PBEsol gives TiNb3N3 (Immm, orthorhombic) a calculated band gap of 0.00 eV.
vdW-DF-cx predicts that Ga4InCu2 (C2/m, monoclinic) ((100) in-plane biaxial strain of +3%) has a calculated band gap of 0.00 eV.